DFT (r2SCAN) run on amorphous In56Zn34Ge10 oxide (remark: a learned potential made the glass) finished: static relative permittivity εr = 14.2
DFT (r2SCAN) run on amorphous Ge31Sb29S25Te15 (remark: a learned potential made the glass) finished: static relative permittivity εr = 24.2
DFT (r2SCAN) run on Ge₃₂Se₂₈Te₄₀ glass (remark: a learned potential made the glass) finished: static relative permittivity εr = 18.5
DFT (r2SCAN) run on amorphous Hf39Ti38Al23 oxide (remark: a learned potential made the glass) finished: static relative permittivity εr = 19.6